Formula & Case & Theory & Remark & Result \\
\hline
amorphous HfO$_2$ surface with an OH density of 6.7 nm⁻² & reaction [C6H4N3]* + Hf(NMe2)4 → NMe2* + [C6H4N3]Hf(NMe2)3* (Hf(NMe2)4 = tetrakis(dimethylamido)hafnium) at a full inhibitor layer of benzotriazole (bound by benzotriazole + OH* → C6H4N3* + H2O; 4.2 per nm²), in-plane cell area 1.19 nm², pressure of the gas 10 Pa & transition-state theory on HSE06-D3(BJ)//r²SCAN+rVV10 & not checked against measurements; a product has no bond to the surface, and might desorb; from a constrained structure, not a true saddle; one patch of a glass that a learned potential made; with estimated vibrations & log10 of the net rate per site in s⁻¹, ignoring competing reactions (150 °C) -30.3; log10 of the net rate per site in s⁻¹, ignoring competing reactions (250 °C) -26.0; log10 of the net rate per site in s⁻¹, ignoring competing reactions (350 °C) -23.1 \\
amorphous SiO$_2$ with a surface F density of 4.1 nm⁻² & reaction Mo(PhEt)2 → Mo(PhEt)* + PhEt (Mo(PhEt)2 = bis(ethylbenzene)molybdenum), 1.45 nm² surface unit cell & HSE06-D3(BJ)//r²SCAN+rVV10 & not checked against measurements; a structure isn't fully relaxed; one patch of a glass that a learned potential made; the slab has a lower form & reaction energy (from the separated reactants to the separated products) 2.89 eV; reaction energy (from the separated reactants to the separated products, with the surface annealed) 2.39 eV \\
Ru(0001) surface covered by a quarter monolayer of oxygen on hcp sites in a (2×2) pattern & reaction [C6H5N]H* + Hf(NMe2)4 → [C6H5N]Hf(NMe2)3* + HNMe2 (Hf(NMe2)4 = tetrakis(dimethylamido)hafnium) at a full inhibitor layer of aniline (bound by aniline → C6H6N* + ½ H2; 4.0 per nm²), 1.76 nm² surface unit cell & r²SCAN+rVV10 & not checked against measurements; from a constrained structure, not a true saddle & transition-state energy (relative to the separated reactants) 3.47 eV; activation barrier (from the adsorbed state) 4.19 eV \\
bare TiN(100) surface & reaction [C4H9S]* + RuCpEt(CO)2 → [C4H9S]Ru(C5H5)Et(CO)* + CO (RuCpEt(CO)2 = dicarbonyl(cyclopentadienyl)(ethyl)ruthenium) at a full inhibitor layer of butanethiol (bound by BuSH → C4H9S* + ½ H2; 5.6 per nm²), less one molecule per cell,, 1.78 nm² surface unit cell & rev-vdW-DF2//r²SCAN+rVV10 & not checked against measurements; other bonds change too; the reference layer relaxed to a lower form & reaction energy (from the separated reactants to the separated products) 2.11 eV \\
clean Cu(111) surface & tris(acetylacetonato)ruthenium adsorbed, 1.48 nm² surface unit cell & r²SCAN+rVV10 & a lower, reacted state exists & molecular adsorption energy (negative if bound) -1.18 eV \\
clean Ir(111) surface & reaction Ru(EtCp)2 → Ru(EtCp)* + EtCp* (Ru(EtCp)2 = bis(ethylcyclopentadienyl)ruthenium) at a full inhibitor layer of (dimethylamino)trimethylsilane (bound by SiMe3(NMe2) → SiC5H14N* + ½ H2; 1.9 per nm²), less one molecule per cell,, in-plane cell area 1.59 nm², pressure of the gas 10 Pa & transition-state theory on r²SCAN+rVV10 & not checked against measurements; from a constrained structure, not a true saddle; the product can fall back, so it assumes a further step that takes 1 s; with estimated vibrations & log10 of the net rate per site in s⁻¹, ignoring competing reactions (150 °C) 4.2; log10 of the net rate per site in s⁻¹, ignoring competing reactions (250 °C) 3.9; log10 of the net rate per site in s⁻¹, ignoring competing reactions (350 °C) 1.4 \\
clean W(110) surface & HfCl4 adsorbed on a full inhibitor layer of acetone (bound by acetone → C3H5O* + ½ H2; 4.7 per nm²), less one molecule per cell,, 1.48 nm² surface unit cell & r²SCAN+rVV10 & - & shortest distance from the molecule's Cl to the surface's W 3.08 Å; height of the precursor's Hf above the undisturbed layer's top heavy atom 1.6 Å; net Bader charge of the adsorbed molecule -0.10 e \\
amorphous WO3 with 4.1 OH per nm² (a model of tungsten's native oxide) & reaction MoCl5 → MoCl4* + Cl* at a full inhibitor layer of ethanol (bound by EtOH + OH* → C2H5O* + H2O; 3.4 per nm²), less one molecule per cell,, 1.46 nm² cell & rev-vdW-DF2//r²SCAN+rVV10 & not checked against measurements; a lower path may exist; one patch of a glass that a learned potential made; the top may be a constrained point on the way into the layer & transition-state energy (relative to the separated reactants) -0.56 eV; activation barrier (from the adsorbed state) 0.31 eV; shift of the transition-state energy by the inhibitor (inhibited less uninhibited surface, each at its best site) -0.01 eV \\
NH$_2$- and H-passivated Si(100)-(2×1) with one of each on every dimer and the NH$_2$ groups lined up on a single side of the row & reaction N-H* + MoCl5 → N-MoCl4* + HCl, 1.18 nm² surface unit cell & r²SCAN+rVV10 & not checked against measurements; other bonds change too & reaction energy (from the separated reactants to the separated products) -0.58 eV \\
native cobalt oxide, modelled as wurtzite CoO(0001) with 5.7 bridging OH/nm² & reaction Ru(tmm)(CO)3 → Ru(tmm)(CO)2* + CO (Ru(tmm)(CO)3 = tricarbonyl(trimethylenemethane)ruthenium) at a full inhibitor layer of ethanol (bound by EtOH + OH* → C2H5O* + H2O; 5.7 per nm²), in-plane cell area 1.40 nm², pressure of the gas 10 Pa & transition-state theory on rev-vdW-DF2//r²SCAN+rVV10 & not checked against measurements; from a constrained structure, not a true saddle; the inhibitors move aside, over an unknown barrier; this method nearly closes the oxide's gap; with estimated vibrations & log10 of the rate constant of the reaction from the adsorbed state in s⁻¹ (250 °C) -25.7 \\
amorphous RuO$_2$ film on Ru(0001) bearing 3.8 OH/nm² (model of the native oxide on Ru) & reaction C3H9OSi* + H2O → C3H10OSi + OH* at a full inhibitor layer of (dimethylamino)trimethylsilane (bound by SiMe3(NMe2) + H* → SiC3H9* + C2H7N; 2.5 per nm²), in-plane cell area 1.57 nm², pressure of the gas 10 Pa & transition-state theory on r²SCAN+rVV10 & this method missed its lab check on layers' densities and losses; a higher saddle may lie on the way; one patch of a glass that a learned potential made & Arrhenius activation energy of the reaction from the adsorbed state (250 °C) 1.14 eV; log10 of the prefactor of the reaction from the adsorbed state in s⁻¹ (250 °C) 12.9; log10 of the rate constant of the reaction from the adsorbed state in s⁻¹ (250 °C) 1.9; log10 of the reaction probability per collision (250 °C) -6.9 \\
clean Mo(110) surface & reaction AlCl3 → AlCl2* + Cl* at a full inhibitor layer of (dimethylamino)trimethylsilane (bound by SiMe3(NMe2) → SiC5H14N* + ½ H2; 2.0 per nm²), in-plane cell area 1.54 nm², pressure of the gas 10 Pa & transition-state theory on rev-vdW-DF2//r²SCAN+rVV10 & not checked against measurements; a higher saddle may lie on the way; other bonds change too; the inhibitors move aside, over an unknown barrier; with estimated vibrations & log10 of the reverse rate constant in s⁻¹ (250 °C) 6.2 \\
Cu2O(100) with 5.6 bridging OH per nm² (a model of copper's native oxide), carrying the product of O-H* + MoOCl4 → O-MoOCl3* + HCl & H2 adsorbed, 1.43 nm² cell, gas at 10 Pa & transition-state theory on rev-vdW-DF2//r²SCAN+rVV10 & not checked against measurements; the precursor's own reaction is doubtful & log10 of the equilibrium fractional coverage by the intact molecule, ignoring reactions (250 °C) -7.1 \\
amorphous MoO$_3$ slab with a surface OH density of 4.1 per nm², modeling the native oxide on molybdenum & HfCl4 adsorbed on a full inhibitor layer of bis(dimethylamino)dimethylsilane (bound by SiMe2(NMe2)2 + H* → SiC4H12N* + C2H7N; 2.0 per nm²), less one molecule per cell,, 1.46 nm² surface unit cell & r²SCAN+rVV10 & one patch of a glass that a learned potential made & shortest distance from the molecule's Hf to the surface's O 2.20 Å; height of the precursor's Hf above the undisturbed layer's top heavy atom -0.7 Å; net Bader charge of the adsorbed molecule -0.04 e \\
clean Co(0001) surface & bis(cyclopentadienyl)ruthenium adsorbed, 0.84 nm² surface unit cell & rev-vdW-DF2//r²SCAN+rVV10 & this method missed its lab check on desorption; crowded by its periodic images; the adsorbed molecule has a nearly broken bond & molecular adsorption energy (negative if bound) -1.27 eV \\
H/4H-SiC(0001) (one H on every first-layer Si) & reaction Si-H* + Hf(OtBu)4 → Si-OtBu* + HfH(OtBu)3 (Hf(OtBu)4 = tetrakis(tert-butoxo)hafnium), 1.56 nm² surface unit cell & ωB97M-V//r²SCAN+rVV10 & r2SCAN+rVV10 missed its lab check on barriers; a lower path may exist; on the hexagonally stacked one of this polytype's two terraces & activation barrier (from the adsorbed state) 2.86 eV; transition-state energy (relative to the separated reactants) 1.98 eV \\
bare Rh(111) versus amorphous HfO2 with 6.7 OH per nm² & initial uptake of MoO2Cl2 with no inhibitor, precursor at 10 Pa & transition-state theory on rev-vdW-DF2//r²SCAN+rVV10 (no better than guessing on published processes) & this method missed its lab check on sticking probabilities; first steps on ideal surfaces, not a film's selectivity; one patch of a glass that a learned potential made; this approach missed its lab check on selectivity; uptake on Rh(111) may be too high & log10 of the uptake rate on Rh(111) over that on HfO2 (250 °C) 0.0; log10 of the uptake rate on Rh(111) over that on HfO2 (400 °C) 0.0 \\
clean Rh(111) surface & MoO2Cl2 adsorbed, in-plane cell area 0.99 nm², pressure of the gas 10 Pa & transition-state theory on rev-vdW-DF2//r²SCAN+rVV10 & this method missed its lab check on desorption; its electronic state is in doubt; r2SCAN+rVV10's magnetism here may be an artefact & log10 of the equilibrium fractional coverage by the intact molecule, ignoring reactions (250 °C) 0.0 \\
GaN(0001), with OH on three in four of the top Ga atoms and H2O on the rest & reaction O-H* + MoO2Cl2 → O-MoO2Cl* + HCl, 1.05 nm² cell & rev-vdW-DF2//r²SCAN+rVV10 & r2SCAN+rVV10 missed its lab check on barriers; a lower path may exist; other bonds change too; the polar slab has an unscreened field; the slab has a lower form & transition-state energy (relative to the separated reactants) -0.12 eV \\
NH$_2$/NH-terminated amorphous Si$_3$N$_4$ (4.3 NH$_2$/nm², 4.3 NH/nm²) & reaction N-H* + HfCp(NMe2)3 → N-Hf(C5H5)(NMe2)2* + HNMe2 (HfCp(NMe2)3 = (cyclopentadienyl)tris(dimethylamido)hafnium) at a full inhibitor layer of octylphosphonic acid (bound by OctPO3H2 + NH2* → PC8H18O3* + NH3; 4.3 per nm²), in-plane cell area 1.16 nm², pressure of the gas 10 Pa & transition-state theory on ωB97M-V//r²SCAN+rVV10 & not checked against measurements; from a constrained structure, not a true saddle; its edge-sharing tetrahedra may be unusually reactive; one patch of a glass that a learned potential made; other bonds change too; the slab has a lower form; with estimated vibrations & log10 of the rate constant of the reaction from the adsorbed state in s⁻¹ (250 °C) -121.3 \\
distorted bare cubic TaN(100) surface & reaction Hf(OiPr)4 → C12H27HfO4* + H* (by C-H scission, on the surface's metal atoms; Hf(OiPr)4 = tetraisopropoxohafnium), in-plane cell area 1.54 nm², pressure of the gas 10 Pa & transition-state theory on optB88-vdW//r²SCAN+rVV10 & r2SCAN+rVV10 missed its lab check on sticking probabilities; a structure isn't fully relaxed; its electronic state is in doubt; the ideal slab's distortion is peculiar to this cell & log10 of the net rate per site in s⁻¹, ignoring competing reactions (150 °C) -0.2; log10 of the net rate per site in s⁻¹, ignoring competing reactions (250 °C) 2.2; log10 of the net rate per site in s⁻¹, ignoring competing reactions (350 °C) 3.6; log10 of the net rate per site in s⁻¹, ignoring competing reactions (450 °C) 3.9 \\